* Sr3Bi2O (Pbam, orthorhombic): DFT (r2SCAN) volume 31.0 Å³ per atom